DFT results

KIrO3 (space group Fd-3m); DFT (PBE); volume 14 Å³ per atom
CaAgBr3 (space group R-3m); optB86b-vdW; formation energy -1.4 eV per atom